First-principles data

Formula  Symmetry  Functional  Result
CrO5P  Cc  r²SCAN+U  electron density-of-states effective mass 23 mₑ; effective density of states for electrons at T = 300 K 2.9e+21 cm⁻³; energy of the next same-spin conduction band above the lowest conduction band 0.00 eV; m_h* 4.3 mₑ; hole DOS effective mass 3.9 mₑ; effective density of states at the valence band edge at 300 K 1.9e+20 cm⁻³
ClLaO2Pb  P21/m  r2SCAN  electron density-of-states effective mass 1.3 mₑ; effective density of states for electrons at T = 300 K 3.7e+19 cm⁻³; energy distance from the lowest conduction band to the next 0.02 eV; m_h* 2.0 mₑ; hole DOS effective mass 2.0 mₑ; effective density of states at the valence band edge at 300 K 6.9e+19 cm⁻³
NaO4Pu  P21/c  r2SCAN  electron density-of-states effective mass 5.2 mₑ; effective density of states for electrons at T = 300 K 3e+20 cm⁻³; energy of the next same-spin conduction band above the lowest conduction band 0.05 eV; m_h* 9.8 mₑ; hole DOS effective mass 12 mₑ; effective density of states at the valence band edge at 300 K 1.1e+21 cm⁻³
RbK3Tl4Br8  R-3m  r²SCAN+rVV10  electron density-of-states effective mass 0.45 mₑ; effective density of states for electrons at T = 300 K 7.6e+18 cm⁻³; energy distance from the lowest conduction band to the next 0.51 eV; m_h* 2.4 mₑ; hole DOS effective mass 2.6 mₑ; effective density of states at the valence band edge at 300 K 1e+20 cm⁻³
Cl6PRb  C2/c  r²SCAN+rVV10  electron density-of-states effective mass 2.9 mₑ; effective density of states for electrons at T = 300 K 1.2e+20 cm⁻³; energy distance from the lowest conduction band to the next 0.00 eV; m_h* 4.1 mₑ; hole DOS effective mass 4.3 mₑ; effective density of states at the valence band edge at 300 K 2.3e+20 cm⁻³
RbLiAg2Cl4  I222  r²SCAN+rVV10  electron density-of-states effective mass 0.51 mₑ; effective density of states for electrons at T = 300 K 9.3e+18 cm⁻³; energy distance from the lowest conduction band to the next 2.36 eV; m_h* 0.93 mₑ; hole DOS effective mass 0.95 mₑ; effective density of states at the valence band edge at 300 K 2.3e+19 cm⁻³
BiCa2MnO6  P21/m  r²SCAN+U  electron density-of-states effective mass 2.3 mₑ; effective density of states for electrons at T = 300 K 8.5e+19 cm⁻³; energy of the next same-spin conduction band above the lowest conduction band 0.67 eV; m_h* 2.8 mₑ; hole DOS effective mass 3.0 mₑ; effective density of states at the valence band edge at 300 K 1.3e+20 cm⁻³
Ta2Se3S6  P-1  r²SCAN+rVV10  electron density-of-states effective mass 1.8 mₑ; effective density of states for electrons at T = 300 K 6e+19 cm⁻³; energy distance from the lowest conduction band to the next 0.03 eV; m_h* 1.6 mₑ; hole DOS effective mass 2.9 mₑ; effective density of states at the valence band edge at 300 K 1.2e+20 cm⁻³
hexabromodisilane  C2/m  r²SCAN+rVV10  electron density-of-states effective mass 1.7 mₑ; effective density of states for electrons at T = 300 K 5.6e+19 cm⁻³; energy distance from the lowest conduction band to the next 0.38 eV; m_h* 3.1 mₑ; hole DOS effective mass 8.5 mₑ; effective density of states at the valence band edge at 300 K 6.2e+20 cm⁻³
ordered Mg0.5Hg0.5Se  Pmn21  r²SCAN+rVV10  electron density-of-states effective mass 0.13 mₑ; effective density of states for electrons at T = 300 K 1.1e+18 cm⁻³; energy distance from the lowest conduction band to the next 1.14 eV; m_h* 0.51 mₑ; hole DOS effective mass 0.85 mₑ; effective density of states at the valence band edge at 300 K 2e+19 cm⁻³
Cl6KNa2Pr  R3  r²SCAN+rVV10  electron density-of-states effective mass 21 mₑ; effective density of states for electrons at T = 300 K 2.4e+21 cm⁻³; energy distance from the lowest conduction band to the next 0.01 eV; m_h* 18 mₑ; hole DOS effective mass 22 mₑ; effective density of states at the valence band edge at 300 K 2.5e+21 cm⁻³
RbHgICl2  Pmmn  r²SCAN+rVV10  electron density-of-states effective mass 0.59 mₑ; effective density of states for electrons at T = 300 K 1.1e+19 cm⁻³; energy distance from the lowest conduction band to the next 0.53 eV; m_h* 1.8 mₑ; hole DOS effective mass 1.9 mₑ; effective density of states at the valence band edge at 300 K 6.5e+19 cm⁻³
C9H11Cl3N2O5  P-1  r²SCAN+rVV10  electron density-of-states effective mass 15 mₑ; effective density of states for electrons at T = 300 K 1.4e+21 cm⁻³; energy distance from the lowest conduction band to the next 0.07 eV; m_h* 5.2 mₑ; hole DOS effective mass 5.0 mₑ; effective density of states at the valence band edge at 300 K 2.8e+20 cm⁻³
PbCoPaO5  C2/c  r²SCAN+U  electron density-of-states effective mass 23 mₑ; effective density of states for electrons at T = 300 K 2.8e+21 cm⁻³; energy of the next same-spin conduction band above the lowest conduction band 0.45 eV; m_h* 3.7 mₑ; hole DOS effective mass 4.3 mₑ; effective density of states at the valence band edge at 300 K 2.2e+20 cm⁻³
Na2TlVCl6  P1  r²SCAN+U+rVV10  electron density-of-states effective mass 4.3 mₑ; effective density of states for electrons at T = 300 K 2.2e+20 cm⁻³; energy of the next same-spin conduction band above the lowest conduction band 1.34 eV; absolute energy difference between the majority- and minority-spin conduction band edges 1.20 eV; m_h* 3.0 mₑ; hole DOS effective mass 2.4 mₑ
NaO6Se2Tl3  P-3m1  r2SCAN  electron density-of-states effective mass 2.6 mₑ; effective density of states for electrons at T = 300 K 1e+20 cm⁻³; energy distance from the lowest conduction band to the next 0.12 eV; m_h* 1.9 mₑ; hole DOS effective mass 5.7 mₑ; effective density of states at the valence band edge at 300 K 3.4e+20 cm⁻³
As2Au3Na2Rb  R-3m  r²SCAN+rVV10  electron density-of-states effective mass 0.87 mₑ; effective density of states for electrons at T = 300 K 2.1e+19 cm⁻³; energy distance from the lowest conduction band to the next 0.90 eV; m_h* 0.28 mₑ; hole DOS effective mass 0.54 mₑ; effective density of states at the valence band edge at 300 K 1e+19 cm⁻³
C8H18Cl2N2O2Zn  P-1  r²SCAN+rVV10  electron density-of-states effective mass 1.7 mₑ; effective density of states for electrons at T = 300 K 5.5e+19 cm⁻³; energy distance from the lowest conduction band to the next 0.32 eV; m_h* 13 mₑ; hole DOS effective mass 8.2 mₑ; effective density of states at the valence band edge at 300 K 5.9e+20 cm⁻³
C16H8O3  P-1  r²SCAN+rVV10  electron density-of-states effective mass 9.1 mₑ; effective density of states for electrons at T = 300 K 6.9e+20 cm⁻³; energy distance from the lowest conduction band to the next 0.00 eV; m_h* 1.9 mₑ; hole DOS effective mass 3.5 mₑ; effective density of states at the valence band edge at 300 K 1.7e+20 cm⁻³
K3Np2PuTe6  C2/m  r²SCAN+rVV10  electron density-of-states effective mass 9.8 mₑ; effective density of states for electrons at T = 300 K 7.7e+20 cm⁻³; energy of the next same-spin conduction band above the lowest conduction band 0.00 eV; absolute energy difference between the majority- and minority-spin conduction band edges 0.87 eV; m_h* 1.5 mₑ; hole DOS effective mass 1.9 mₑ
CsMgRhCl6  P312  r²SCAN+rVV10  electron density-of-states effective mass 14 mₑ; effective density of states for electrons at T = 300 K 1.4e+21 cm⁻³; energy distance from the lowest conduction band to the next 0.02 eV; m_h* 13 mₑ; hole DOS effective mass 15 mₑ; effective density of states at the valence band edge at 300 K 1.4e+21 cm⁻³
Ba3MgO6Rh  R-3c  r2SCAN  electron density-of-states effective mass 4.1 mₑ; effective density of states for electrons at T = 300 K 2.1e+20 cm⁻³; energy of the next same-spin conduction band above the lowest conduction band 0.00 eV; absolute energy difference between the majority- and minority-spin conduction band edges 2.40 eV; m_h* 3.2 mₑ; hole DOS effective mass 2.1 mₑ
MgO2V  Fd-3m  r²SCAN+U  electron density-of-states effective mass 0.39 mₑ; effective density of states for electrons at T = 300 K 6.1e+18 cm⁻³; energy of the next same-spin conduction band above the lowest conduction band 0.66 eV; m_h* 7.3 mₑ; hole DOS effective mass 9.6 mₑ; effective density of states at the valence band edge at 300 K 7.4e+20 cm⁻³
CoMg14MnO16  Pmmm  r²SCAN+U  electron density-of-states effective mass 16 mₑ; effective density of states for electrons at T = 300 K 1.6e+21 cm⁻³; energy of the next same-spin conduction band above the lowest conduction band 0.82 eV; m_h* 2.6 mₑ; hole DOS effective mass 3.8 mₑ; effective density of states at the valence band edge at 300 K 1.9e+20 cm⁻³